With DFT-r2SCAN, we obtain for ZrRhZn (Cmcm) an ωp of 4.79 eV, a Fermi-surface rms average of vF of 5.54 ×10⁵ m/s, a product of resistivity and mean free path of 13.2 ×10⁻¹⁶ Ω m², a lowest plasma frequency ωp of 3.68 eV, a highest plasma frequency ωp in any direction of 5.70 eV and a product of bulk resistivity and mean free path (ρ0λ) along the optimal axis of 10.5 ×10⁻¹⁶ Ω m². With r2SCAN+rVV10, we obtain for AgAs2Br (P3m1) an E_f of -0.2 eV/atom. Calculations on La2Cu15Al2 (R-3m) with DFT-r2SCAN yield a lightness in the CIE L*a*b* color space of 83, a CIE 1976 a* coordinate of 2, a CIELAB b* of 6 and a C*ab of 6. With DFT-r2SCAN, we obtain for Sc2Hf4C3S3 (C2/c) a volume per atom of 15 Å³ per atom. Calculations on C15H12CrN2O2S2 (P-1) with r2SCAN+rVV10 yield a Bader partial charge averaged over N sites of -1.36 e, a Bader partial charge averaged over H sites of 0.07 e, a Bader partial charge averaged over Cr sites of 1.18 e, a Bader partial charge averaged over C sites of 0.13 e, a Bader partial charge averaged over O sites of -1.22 e and a Bader partial charge averaged over S sites of 0.60 e. With DFT-r2SCAN, we obtain for Ca2NiB10 (Pbam) a ⟨ε2^inter⟩ (800–2500 nm) of 5.4. Calculations on PtAuIn (Pmc21) with DFT-r2SCAN yield an orbital-resolved DOS at EF for Pt 5d (eV⁻¹ per Pt atom) of 0.26, an orbital-resolved DOS at EF for Au 5d (eV⁻¹ per Au atom) of 0.083, an orbital-resolved DOS at EF for In 5s (eV⁻¹ per In atom) of 0.070 and an orbital-resolved DOS at EF for In 5p (eV⁻¹ per In atom) of 0.35. Calculations on Ba2Au3Zn2 (Cmcm) with DFT-r2SCAN yield a real part of the dielectric constant at a wavelength of 633 nm of -7.0 and an Im(ε) at 633 nm of 11.